First-principles data

Formula  Space group  Case  Method  Remark  Result
rhombohedral Mg2STe  R3m  -  DD-r²SCANH  -  calculated VBM–CBM gap 3.05 eV
cubic NbOsSb  F-43m  -  MACE-MPA-0 (machine-learned potential)  without LO-TO splitting  ω_max(Γ) 183 cm^-1
orthorhombic HfPb2  Cmcm  -  TM  -  calculated VBM–CBM gap 0.00 eV
Pd7Sn  Fm-3m  -  GFN1-xTB (tight binding)  -  VRH shear modulus G 32.97 GPa; modulus of elasticity (Hill average) 92.80 GPa; elastic constant C11 188.8 GPa; elastic constant C12 155.5 GPa; elastic constant C44 51.95 GPa; Hill-averaged Poisson ratio 0.407
monoclinic Sr6S5Se  C2/m  +2.25% (001) biaxial strain  r²SCAN+D3(BJ)-ATM  -  calculated E_g^dir 3.219 eV
rhombohedral SrCaTe2  R3m  -  r2SCAN meta-GGA  -  cell volume per atom 35.4 Å^3/atom
rhombohedral V2IrC  R3m  -  HSE06 hybrid DFT  -  cell volume per atom 11.2 Å^3/atom
scheelite CaWO4  -  -  mBJ  -  calculated VBM–CBM gap 5.18 eV
monoclinic Be2Sn2BiSb3  C2  -  r2SCAN meta-GGA  -  calculated E_g^dir 0.418 eV
ZrAl2  P6/mmm  -  HISS  -  cell volume per atom 17.8 Å^3/atom
trigonal InMnGaF6  P312  -1.5% (0001) biaxial strain  DFT (PBEsol)  -  cell volume per atom 16.2 Å^3/atom
rhombohedral In7N3Sb4  R3  at a pressure of 4 GPa  HISS+SOC  doubtful  calculated E_g^dir 0.498 eV
cubic ScLaAgCu  F-43m  -  DFT (PBEsol)  -  cell volume per atom 21.8 Å^3/atom
monoclinic Sn3Se2Te  C2/c  -  r2SCAN meta-GGA  -  cell volume per atom 28.9 Å^3/atom
rhombohedral InGaF6  R-3  -  PET-MAD-S 1.6 (machine-learned potential)  without LO-TO splitting  ω_max(Γ) 618 cm^-1
Al3BAs3Sb  P3m1  on the lattice of Al3BP3Sb  AM05  -  calculated VBM–CBM gap 0.00 eV